A surface Ir atom (bonded to 9 Ir, and to Ti of the adsorbate; level with the adsorbate-free surface's top heavy atom) beside intact adsorbed Ti(OMe)4 on pristine Ir(111) (adsorption density 0.98 nm⁻²) was studied in r²SCAN on r²SCAN+rVV10 geometries, where its ground-state Bader charge of Ir equals -0.37 e and its Bader charge on core-ionised Ir, counting the hole's positive charge equals -0.49 e.